Calculated properties

* Mg<sub>4</sub>Ga<sub>3</sub> (P-3, No. 147): r2SCAN ΔH<sub>f</sub> -0.13 eV atom⁻¹
* FeRh3Ir4 (C2/m): r2SCAN ΔH<sub>f</sub> -0.05 eV atom⁻¹
* VPd<sub>4</sub>Pt<sub>4</sub> (I4/mmm, No. 139): r2SCAN ΔH<sub>f</sub> -0.25 eV atom⁻¹
* Ba<sub>2</sub>Mn<sub>5</sub>Ge<sub>4</sub> (C2/m, No. 12): r2SCAN ΔH<sub>f</sub> -0.41 eV atom⁻¹
* BiMnRhO<sub>6</sub> (P4<sub>2</sub>nm, No. 102): r²SCAN+U ΔH<sub>f</sub> -1.27 eV atom⁻¹
* AgCuSb<sub>2</sub>Se<sub>4</sub> (C2, No. 5): r²SCAN+rVV10 ΔH<sub>f</sub> -0.19 eV atom⁻¹
* BaAg<sub>4</sub>Ga<sub>2</sub> (Cmmm, No. 65): r2SCAN ΔH<sub>f</sub> -0.23 eV atom⁻¹
* Zr<sub>4</sub>Ni<sub>3</sub>Al<sub>16</sub> (P4/mmm, No. 123): r2SCAN ΔH<sub>f</sub> -0.48 eV atom⁻¹
* C<sub>7</sub>H<sub>11</sub>LaN<sub>10</sub>O<sub>6</sub> (I2<sub>1</sub>2<sub>1</sub>2<sub>1</sub>, No. 24): r²SCAN+rVV10 ΔH<sub>f</sub> -0.57 eV atom⁻¹
* La4MgPd (F-43m): r2SCAN ΔH<sub>f</sub> -0.35 eV atom⁻¹
* Sr<sub>4</sub>Ru<sub>3</sub>O<sub>12</sub> (Pmn2<sub>1</sub>, No. 31): r2SCAN ΔH<sub>f</sub> -2.05 eV atom⁻¹
* CsAg2HfF8 (C2/m): r2SCAN ΔH<sub>f</sub> -2.69 eV atom⁻¹
* BaNi<sub>2</sub>Al<sub>9</sub> (P6/mmm, No. 191): r2SCAN ΔH<sub>f</sub> -0.40 eV atom⁻¹
* Rb<sub>3</sub>KOs<sub>2</sub>O<sub>8</sub> (P-3m1, No. 164): r2SCAN ΔH<sub>f</sub> -1.51 eV atom⁻¹
* MnCu<sub>4</sub>Ga (Cmmm, No. 65): r2SCAN ΔH<sub>f</sub> -0.08 eV atom⁻¹
* PuZrAs<sub>2</sub> (R-3m, No. 166): r2SCAN ΔH<sub>f</sub> -1.44 eV atom⁻¹
* CsBiSeS (R3m): r²SCAN+rVV10 ΔH<sub>f</sub> -0.93 eV atom⁻¹
* NiRh4IrGa2 (P4/mmm): r2SCAN ΔH<sub>f</sub> -0.31 eV atom⁻¹
* RaErAgTe<sub>3</sub> (Cmcm, No. 63): r²SCAN+rVV10 ΔH<sub>f</sub> -1.44 eV atom⁻¹
* RbOCN (Ima2, No. 46): r2SCAN ΔH<sub>f</sub> -1.08 eV atom⁻¹
* Ni<sub>4</sub>(PO<sub>4</sub>)<sub>3</sub> (I-42d, No. 122): r²SCAN+U ΔH<sub>f</sub> -1.93 eV atom⁻¹
* Ce<sub>2</sub>Pb<sub>3</sub>Bi<sub>3</sub> (Pmmm, No. 47): r²SCAN+rVV10 ΔH<sub>f</sub> -0.54 eV atom⁻¹
* VNi<sub>6</sub>Ge (P4/mmm, No. 123): r2SCAN ΔH<sub>f</sub> -0.22 eV atom⁻¹
* RbLu(CO3)2 (C2/c): r2SCAN ΔH<sub>f</sub> -2.28 eV atom⁻¹